Computed values

clean (101) surface of anatase TiO₂, etch step CH3F(g) → CH3 (on 1 O) + F (on 1 Ti) (CH3F breaking its C-F bond), surface area of 1.16 nm² per cell / r2SCAN+rVV10 (remark: not checked against measurements) / reaction barrier with respect to the adsorbed reactant: 1.56 eV / saddle-point energy relative to the separated reactants: 0.90 eV / reverse activation barrier, Ea,rev: 2.20 eV
amorphous In-Ga oxide (In:Ga = 1:1), O atom (bonded to 2 In and 1 Ga; 3.38 Å from the defect) at an O vacancy holding one H (charge -1; as H on metal; the missing O was bonded to 3 In; nearest metals In at 1.6 Å, In at 2.1 Å, Ga at 3.1 Å, In at 3.5 Å and In at 3.6 Å) / HSE06 on r2SCAN geometries (remark: such values missed their lab check; a learned potential made the glass; it may ionize in a larger cell; metals trap two of the electrons, and in HSE06 such forms are almost never as stable as charge +1) / ¹⁷O quadrupolar coupling constant C_Q: 4.65 MHz
isolated He⁰–Ir⁰ atom pair, lowest-lying state found, measured from the free-atom dissociation limit / scalar-relativistic MP2 (remark: not checked against measurements; lacks spin-orbit coupling, which matters here) / energy relative to the separated atoms at R = 0.6 Å: 139.6 eV / energy relative to the separated atoms at R = 0.7 Å: 79.89 eV / energy relative to the separated atoms at R = 0.8 Å: 46.72 eV / energy relative to the separated atoms at R = 0.9 Å: 27.39 eV / energy relative to the separated atoms at R = 1 Å: 15.89 eV / energy relative to the separated atoms at R = 1.1 Å: 9.070 eV
monoclinic ZnGaInO₄ in #10, tin-for-indium substitution complexed with a vacant indium site, Ga and Zn ordered in rows, charge -1, spin 1/2, on the In site with 6 O at a mean 2.19 Å and the In site with 6 O at a mean 2.19 Å, about C1 symmetry, nucleus: Sn with 6 O at 1.98 to 2.19 Å, part of the defect, 5.31 Å from the atom with the most spin / r2SCAN on HSE06 geometries (remark: the isotropic part lacks core polarization) / Fermi contact term of the ¹¹⁹Sn hyperfine interaction: 2.72 MHz / anisotropic ¹¹⁹Sn hyperfine coupling constant b (A∥ = a + 2b): -0.20 MHz
2H-MoSe₂ (space group P63/mmc) with Nb replacing 4.17% of the Mo atoms (6.7×10²⁰ cm⁻³), bulk layered material, ordered neutral dopants, lattice constants fixed at pristine r2SCAN+rVV10 values, SOC neglected / r2SCAN on r2SCAN+rVV10 geometries (remark: the same calculation in HSE06 missed its lab check; the sampled k-points may miss some valleys) / Drude effective mass of the pure host with as many valence-band holes on a homogeneous negative background: 1.00 m_e / bare plasma frequency ωp of the pristine host at equal hole density in a uniform neutralising background: 0.961 eV
MgO, vacant magnesium site, defect charge -1, spin state S = 1/2, local symmetry close to C_4v / r2SCAN on HSE06 geometries (remark: HSE06, which gave the structure, may spread the hole too far) / net spin magnetization summed over all Mg sites: -0.02 electrons / net spin magnetization summed over all O sites: 1.02 electrons
NH₃-aided reaction of Si(NHSiH₃)₃-NH₂ (SiN cluster model) with liquid water to break the Si-N bond, plus 3 explicit H2O, etchant conc. 1 M, proceeding associatively / r2SCAN-D4/SMD//B3LYP-D4 (remark: this method missed its lab check; the change with temperature is unreliable; ωB97M-V's Si-N barriers are far below those from measured etch rates) / log₁₀(k_TST/s⁻¹) per bond (80 °C, [etchant] = 1 M): 2.8
Cl_O substitutional defect in the TiN(001)/m-ZrO₂(010)/TiN(001) heterostructure with 5.5 O/nm² in excess, interface #1, 2.1 Å from the electrode's outermost atomic layer, first shell of 1 Ti and 2 Zr, 9.2×10¹³/cm² / PBEsol (remark: one site in one model; not checked against measurements) / E_f(EF,electrode) relative to molecular Cl₂ and molecular O₂: 2.69 eV
gas-phase dissociative ionization e⁻ + GeMe2(NH2) → GeMe2 + NH2⁺ + 2 e⁻ / r2SCAN-D4//ωB97X-D3(BJ) (remark: not checked against measurements; a structure keeps a stray imaginary mode) / minimum energy thermochemically required for the reaction at 0 K: 13.67 eV
RuSi in Pm-3m, interstitial Ru / RPBE + transition-state theory with r2SCAN vibrations (remark: the same calculation in r2SCAN missed its lab check on diffusion in compounds; a lower path may exist) / log₁₀ of the defect's own diffusivity (cm²/s, not multiplied by defect concentration) at 300 °C: -7.6
SiH(OH)₂-SiH₃(aq), prior to attack on the bond marked by the dash / B3LYP-D4/C-PCM / length of the Si–Si bond to the leaving group: 2.342 Å
BH₃ adsorbate on Cu(111) / detailed balance with unit sticking on RPBE//rev-vdW-DF2 (remark: the same calculation in rev-vdW-DF2 missed its lab check on binding energies) / log₁₀ of the desorption rate coefficient in s⁻¹ at 200 °C: 7.5 / log₁₀ of the desorption rate coefficient in s⁻¹ at 300 °C: 9.0 / log₁₀ of the desorption rate coefficient in s⁻¹ at 400 °C: 10.1
hydroxylated α-cristobalite SiO₂(101) with 4.9 single silanols per nm², reaction O-SiMe3* + BCl3 → O-BCl2* + SiMe3Cl (inhibitor's displacement; following O-H* + SiMe3(NMe2) → O-SiMe3* + HNMe2; the grafted Si is bonded to one O of the surface), A = 1.63 nm² per surface cell / transition-state theory on RPBE//r2SCAN+rVV10 (remark: not checked against measurements) / log10 of the gas-surface reaction rate in s⁻¹ per free site at a reactant gas pressure of 1 Torr and 100 °C: -37.7 / log10 of the gas-surface reaction rate in s⁻¹ per free site at a reactant gas pressure of 1 Torr and 200 °C: -29.9 / log10 of the gas-surface reaction rate in s⁻¹ per free site at a reactant gas pressure of 1 Torr and 300 °C: -24.8 / log10 of the gas-surface reaction rate in s⁻¹ per free site at a reactant gas pressure of 1 Torr and 400 °C: -21.2
ZnSe, arsenic-for-zinc substitution / HSE06 / minimum stable charge state: -1 e
H-terminated Ge(100)-(2×1) (one H per dimer atom), etch step (*Ge)GeF3 + HCl(g) → *GeH + GeClF3(g) (HCl breaking the last Ge-Ge back bond; once the site has reacted with 2 HF), simulation cell of 1.28 nm² / transition-state theory on HSE06-D3(BJ)//r2SCAN+rVV10 with a ωB97M-V cluster correction (remark: r2SCAN+rVV10 missed its lab check on barriers; other bonds change too) / log₁₀[r(1 Torr, 25 °C)/s⁻¹] for reaction from the gas phase (r per free site): -26.9 / log₁₀[r(1 Torr, 250 °C)/s⁻¹] for reaction from the gas phase (r per free site): -14.2 / log₁₀[r(1 Torr, 600 °C)/s⁻¹] for reaction from the gas phase (r per free site): -7.3 / log10 k (k in s⁻¹, reaction from the adsorbed state, 25 °C): -21.6 / log10 k (k in s⁻¹, reaction from the adsorbed state, 250 °C): -7.3 / log10 k (k in s⁻¹, reaction from the adsorbed state, 600 °C): 0.3
elementary step RuCl₂(CO)₂* → RuCl₂(CO)* + CO* on Ru(0001) at an Cl precoverage of 5.9 nm⁻², in-plane cell area 1.02 nm² / RPBE//rev-vdW-DF2 (remark: the barrier may be too high, as the path starts above the reactants' lowest state; the saddle has no imaginary mode on a rigid slab; the barrier may be too low, as DFT didn't follow the whole path; an earlier saddle may be higher) / activation barrier relative to the adsorbed reactant: 1.38 eV / transition-state energy relative to that on the clean surface, both referenced to the gas phase: 3.54 eV
aqueous-phase reaction between H₂O₂ and Si(OH)₂(SiH₃)₂ forming Si(OH)₂(OOH)(SiH₃) and SiH₄, undissociated solutes at 1 mol L⁻¹ in pure water, no explicit solvent molecules / ωB97M-V/SMD//B3LYP-D4 (remark: checked against only a few measurements) / ΔG of reaction (25 °C): -104.7 kJ mol⁻¹ / reaction energy (electronic, no ZPE or thermal corrections): -101.2 kJ mol⁻¹
alpha-Al₂O₃ in #167, phosphorus-for-oxygen substitution, μ_tot(q = +1) = 0 μB, μ_tot(q = 0) = 1 μB / HSE06 / charge-state transition level (+/0) referenced to the VBM: 3.67 eV / charge-state transition level (+/0) under the CBM: 4.44 eV
Si(001)-(2×1):H surface, apart from the reacting sites, reaction PH2* + H* → PH* + H2(g) (elimination from an adsorbed fragment; the group's H leaves with the other site's H, and its P atom bonds to that site) at neighbouring atoms of two dimers in one row (Ge-PH2 and Ge-H), A = 2.36 nm² per surface cell / r2SCAN+rVV10 / ZPE correction to Ea: -0.13 eV / zero-point vibrational contribution to the energy of reaction to the separated products: -0.15 eV
AlN, oxygen-for-nitrogen substitution complexed with an yttrium-for-aluminum substitution, most stable configuration of each charge state / HSE06 (remark: not checked against measurements) / thermodynamic transition level ε(+1/-1) relative to the valence band maximum at a hydrostatic volumetric strain of -1.5%: 5.077 eV / thermodynamic transition level ε(+1/-1) relative to the valence band maximum at a hydrostatic volumetric strain of +1.5%: 4.940 eV / (+1/-1) charge transition level above the VBM at -2% biaxial strain in the (001) plane: 5.240 eV / (+1/-1) charge transition level above the VBM at +2% biaxial strain in the (001) plane: 4.769 eV / ε(+1/-1) − E_VBM for the lowest-energy orientation under [100] uniaxial stress at -1% strain: 5.066 eV / ε(+1/-1) − E_VBM for the lowest-energy orientation under [100] uniaxial stress at +1% strain: 4.966 eV
tetragonal AuNa₂ in #140, geometry optimized at the r²SCAN level / LAK / specific Sharvin conductance, (001) plane: 0.668 ×10¹⁵ S/m² / specific Sharvin conductance, (100) plane: 0.353 ×10¹⁵ S/m² / specific Sharvin conductance, (110) plane: 0.316 ×10¹⁵ S/m² / specific Sharvin conductance, (101) plane: 0.582 ×10¹⁵ S/m² / specific Sharvin conductance, (111) plane: 0.536 ×10¹⁵ S/m²
cubic Pt in #225, Cd replacing Pt at the coherent twin interface with (111) twin plane / r²SCAN (remark: not checked against measurements) / E_seg at the site nearest the fault plane, negative for binding: -0.030 eV / ΔE_seg (most favorable site near the fault, negative = segregation favored): -0.069 eV
hydrogenated amorphous silicon nitride (SiN:H) with 20% H (modelled as Si44N62H26), reaction Si-H + H2 → Si-H + H2 of one molecule with one Si-H bond, at one 1.45 Å bond picked as typical, with the attacked Si bonded to 1 H and 3 N, and the leaving H to 1 Si / r2SCAN+rVV10 (remark: the glass is a bond-switching model; a higher saddle may lie on the way) / theoretical Γ-point band gap of the cell at the transition state: 3.92 eV
Br-doped W(110) (one substitutional dopant, site 4.4 Å below the surface) / rev-vdW-DF2 / z(Br) − z(top atoms of clean surface): -4.63 Å / shift of Br from its lattice site: 0.21 Å / shortest d(Br–W): 2.58 Å / QTAIM charge of Br: -0.57 e / maximum host-atom displacement Δr_max: 0.07 Å
2L ZrSe₂ with antiparallel AbC-AcB stacking order, under a normal load of 1 GPa, stacking sequence read from the bottom, uppercase = anion / rev-vdW-DF2 with spin-orbit coupling (remark: not checked against measurements) / E_VBM(Γ) − E_vac (top side): -5.494 eV / fraction of the VBM probability density in layer 1 from the bottom: 76 % / fraction of the VBM probability density in layer 2 from the bottom: 24 % / vacuum-aligned CBM at M (top-side vacuum reference): -5.326 eV / contribution of layer 1 from the bottom to the conduction band minimum: 2 % / contribution of layer 2 from the bottom to the conduction band minimum: 98 %
gaseous TiMeF3⁻, doublet, anion of: trifluoro(methyl)titanium / ωB97X-D3(BJ) / distance between Ti and C: 2.165 Å / minimum Ti–F distance between central atom and ligand: 1.861 Å / longest Ti(center)–F(ligand) distance: 1.882 Å / smallest C–Ti–F valence angle: 102 deg / θ_max(C–Ti–F): 115 deg / minimum F-Ti-F angle: 106 deg
Al-doped 4H-SiC (P6₃mc, 1.3×10²¹ cm⁻³, 2.78% of C sites substituted), neutral dopant in a periodic supercell, quasi-cubic site with 4 Si neighbors, undoped r2SCAN lattice parameters, 3m site symmetry, without SOC / HSE06 on r2SCAN geometries (remark: not checked against measurements) / theoretical undoped host band gap: 3.137 eV
solid Ti(O2CtBu)3(OtBu), crystallizing as discrete molecules in P21, with Z = 2 for the primitive cell / rev-vdW-DF2 / ⟨Ti–O⟩: 2.062 Å / shortest H···H contact between neighboring molecules: 2.14 Å / minimum intermolecular C–H distance: 2.74 Å / minimum intermolecular O–C distance: 3.22 Å
amorphous HfO₂ surface bearing 6.7 OH groups per nm², tetrakis(dimethylamido)hafnium adsorbed on a full inhibitor layer of benzenethiol (bound by PhSH + OH* → C6H5S* + H2O; 4.2 per nm²), at a gas pressure of 10 Pa, in a 1.19 nm² simulation cell / transition-state theory on ωB97M-V//r2SCAN+rVV10 (remark: not checked against measurements; one patch of a glass that a learned potential made; with estimated vibrations) / log10 of the fractional coverage of physisorbed or chemisorbed intact molecules in equilibrium with the gas at 250 °C, not counting reactions: -8.1
3C-SiC in #216, palladium diffusing interstitially, path: the lowest for long-range travel, charge 0 / HSE06 (remark: a rival form or path lies close; not checked against measurements) / lowest eigenvalue of the saddle-point elastic dipole tensor relative to the orientation-averaged ground state (positive for lattice expansion): -8.6 eV / intermediate principal value of the saddle-point elastic dipole tensor relative to the orientation-averaged ground state (positive = expansive): -1.5 eV / max. principal value of the migration dipole tensor, transition state minus orientational average of the ground state (> 0 for expansion): 22.8 eV
gas-phase reaction Co(acac)(C2H4)2 + H2 → CoH(C2H4)2 + Hacac, acac: acetylacetonato / transition-state theory on ωB97M(2)//PBE0-D3(BJ) (remark: not checked against measurements; the saddle lies below the separated products; a ground state's spin is unsure; oxidative addition wasn't searched) / common logarithm of the pseudo-unimolecular rate constant in s⁻¹ at 200 °C with the co-reactant at 100 Pa: -8.4 / common logarithm of the pseudo-unimolecular rate constant in s⁻¹ at 300 °C with the co-reactant at 100 Pa: -6.2 / common logarithm of the pseudo-unimolecular rate constant in s⁻¹ at 400 °C with the co-reactant at 100 Pa: -4.7
gas-phase dissociation Al(vinyl)3 → Al(vinyl)2 + C2H3 / ωB97M-V//ωB97X-D3(BJ) (remark: not checked against measurements) / ΔE_diss(0 K): 4.05 eV